Calculated properties

r²SCAN+D3(BJ)-ATM predicts that Se replacing S (SeS) (site 1 of 2) in Zr<sub>3</sub>S<sub>2</sub>Te<sub>4</sub> (P3m1, No. 156) (Se doping level: 12.5%) (remark: doubtful: the k-mesh, or the interpolation on it, may be too coarse) has a density of electronic states g(E) within roughly 0.4 eV on either side of the Fermi level of 0.191 states/eV per atom. HSE predicts that a neutral vacancy on the Br sublattice (VBr) in FrHClBr (Pm, No. 6) (supercell of 32 atoms) has a calculated largest spacing between adjacent energy levels near the Fermi level of 3.303 eV, a calculated HOMO-LUMO gap of 3.303 eV, a total spin moment per cell of 1 μ_B and a largest local magnetic moment (spin contribution) of 0.300 μ_B. HSE gives YbNi2Ge2 (I4/mmm) (remark: doubtful: it includes the strain energy of another functional's geometry) a ΔE<sub>f</sub> of -0.54 eV/atom. LDA predicts that a neutral vacancy on the O sublattice (VO) (site 2 of 3) in Mn<sub>4</sub>SnO<sub>8</sub> (C2/m, No. 12) (supercell of 26 atoms) (remark: not the ground state) has a total spin moment per cell of 33.99 μ_B and a largest local magnetic moment (spin contribution) of 4.791 μ_B. LDA gives Ni<sub>3</sub>AgIn<sub>2</sub> (P-6m2, No. 187) a density of electronic states g(E) within roughly 0.4 eV on either side of the Fermi level of 0.745 states/eV per atom. GGA-PBEsol gives the (11-20) face of BaSrPd<sub>2</sub>P<sub>2</sub> (P-3m1, No. 164) (slab thickness = 6.2 Å) a density of electronic states g(E) within roughly 0.2 eV on either side of the Fermi level of 0.901 states/eV per atom. r²SCAN gives the (110) surface of YSc4Pd5 (P4/mmm) (4.7 Å film) a vacuum work function of 3.29 eV. HSE gives LaGa<sub>2</sub>SiGe (P3m1, No. 156) a volume of 22.3 Å³ per atom.